Computed values

Task: estimate the ωB97M-V//ωB97X-D3(BJ) result for gaseous Cu(O2CH)2⁻ (rearranged, anion of: bis(formato)copper).
Answer: ground-state spin multiplicity (2S + 1) 1

Q: What does ωB97M-V//ωB97X-D3(BJ) give for gaseous BN (name: boron mononitride)?
A: The ground-state spin multiplicity (2S + 1) is 3.

Q: What does ωB97M-V//PBE0-D3(BJ) give for gaseous RuF3?
A: The ground-state multiplicity is 4.

Q: What does ωB97M-V//PBE0-D3(BJ) give for gaseous Ru(acac)2(cod) (acac: acetylacetonato, cod: 1,5-cyclooctadiene)?
A: The ground-state multiplicity is 1.

Q: What does ωB97M-V//PBE0-D3(BJ) give for gaseous MoBr?
A: The ground-state multiplicity is 6.

Q: What does ωB97M-V//ωB97X-D3(BJ) give for gaseous Cr(PF3)⁺ (cation of: (trifluorophosphine)chromium)?
A: The ground-state spin multiplicity (2S + 1) is 6.

Task: estimate the ωB97M-V//PBE0-D3(BJ) result for gaseous [Mo(OH)4]2 (remark: a ground state's spin is unsure).
Answer: ground-state multiplicity 5

Task: estimate the ωB97M-V//ωB97X-D3(BJ) result for gaseous Co(SiCl3)(CO)2⁺ (cation of: dicarbonyl(trichlorosilyl)cobalt).
Answer: ground-state spin multiplicity (2S + 1) 2

Task: estimate the ωB97M-V//ωB97X-D3(BJ) result for gaseous TiCl2I⁺ (cation of: dichloroiodotitanium).
Answer: ground-state spin multiplicity (2S + 1) 1

Task: estimate the ωB97M-V//ωB97X-D3(BJ) result for gaseous NbF2Cl2⁻ (anion of: dichlorodifluoroniobium) (remark: a ground state's spin is unsure).
Answer: ground-state spin multiplicity (2S + 1) 3

Task: estimate the ωB97M-V//PBE0-D3(BJ) result for gaseous YCl2.
Answer: ground-state multiplicity 2

Q: What does ωB97M-V//ωB97X-D3(BJ) give for gaseous Rh(OH) (name: hydroxorhodium)?
A: The ground-state spin multiplicity (2S + 1) is 3.

Task: estimate the ωB97M-V//ωB97X-D3(BJ) result for gaseous RhMeCl2 (name: dichloro(methyl)rhodium) (remark: a ground state's spin is unsure).
Answer: ground-state spin multiplicity (2S + 1) 3

Task: estimate the ωB97M-V//ωB97X-D3(BJ) result for gaseous Hf(MeCp)2⁻ (anion of: bis(methylcyclopentadienyl)hafnium) (remark: more diffuse functions might bind the anion more).
Answer: ground-state spin multiplicity (2S + 1) 4

Q: What does ωB97M-V//ωB97X-D3(BJ) give for gaseous Ru(C2H4)(CO) (name: carbonyl(ethylene)ruthenium) (remark: a ground state's spin is unsure)?
A: The ground-state spin multiplicity (2S + 1) is 1.

Q: What does ωB97M-V//ωB97X-D3(BJ) give for gaseous WI2 (name: tungsten diiodide)?
A: The ground-state spin multiplicity (2S + 1) is 5.

Q: What does ωB97M-V//ωB97X-D3(BJ) give for gaseous TiCpF⁻ (anion of: (cyclopentadienyl)fluorotitanium) (remark: a ground state's spin is unsure)?
A: The ground-state spin multiplicity (2S + 1) is 4.

Q: What does ωB97M-V//ωB97X-D3(BJ) give for gaseous TaO(NH2)⁻ (anion of: amidooxotantalum)?
A: The ground-state spin multiplicity (2S + 1) is 2.

Task: estimate the ωB97M-V//ωB97X-D3(BJ) result for gaseous BrF2⁺ (cation of: bromine difluoride).
Answer: ground-state spin multiplicity (2S + 1) 1

Q: What does ωB97M-V//ωB97X-D3(BJ) give for gaseous Cu(NMe2)2⁺ (cation of: bis(dimethylamido)copper) (remark: a ground state's spin is unsure; spin-contaminated)?
A: The ground-state spin multiplicity (2S + 1) is 1.

Task: estimate the ωB97M-V//ωB97X-D3(BJ) result for gaseous Ru(dmbd)(CO)2⁺ (cation of: dicarbonyl(2,3-dimethylbutadiene)ruthenium).
Answer: ground-state spin multiplicity (2S + 1) 2

Task: estimate the ωB97M-V//ωB97X-D3(BJ) result for gaseous ZrCl2(NEt2)⁺ (rearranged, cation of: dichloro(diethylamido)zirconium).
Answer: ground-state spin multiplicity (2S + 1) 1

Task: estimate the ωB97M-V//ωB97X-D3(BJ) result for gaseous Cr(CO)2⁺ (cation of: dicarbonylchromium).
Answer: ground-state spin multiplicity (2S + 1) 6

Task: estimate the ωB97M-V//PBE0-D3(BJ) result for gaseous TiMe2.
Answer: ground-state multiplicity 3

Task: estimate the ωB97M-V//ωB97X-D3(BJ) result for gaseous RuCl2Br (name: bromodichlororuthenium).
Answer: ground-state spin multiplicity (2S + 1) 4

Task: estimate the ωB97M-V//ωB97X-D3(BJ) result for gaseous RuMe (name: methylruthenium).
Answer: ground-state spin multiplicity (2S + 1) 4

Q: What does ωB97M-V//PBE0-D3(BJ) give for gaseous WOI3?
A: The ground-state multiplicity is 2.

Q: What does ωB97M-V//PBE0-D3(BJ) give for gaseous CoCp(CO)(OH2) (remark: a ground state's spin is unsure)?
A: The ground-state multiplicity is 3.

Q: What does ωB97M-V//ωB97X-D3(BJ) give for gaseous TiCl2(NMe2)⁺ (cation of: dichloro(dimethylamido)titanium)?
A: The ground-state spin multiplicity (2S + 1) is 1.

Q: What does ωB97M-V//ωB97X-D3(BJ) give for gaseous CoMe(CO)⁻ (anion of: carbonyl(methyl)cobalt) (remark: spin-contaminated)?
A: The ground-state spin multiplicity (2S + 1) is 2.

Q: What does ωB97M-V//ωB97X-D3(BJ) give for gaseous TeI3⁺ (cation of: tellurium triiodide)?
A: The ground-state spin multiplicity (2S + 1) is 1.

Task: estimate the ωB97M-V//PBE0-D3(BJ) result for gaseous CoCl(CO)4 (remark: a ground state's spin is unsure).
Answer: ground-state multiplicity 1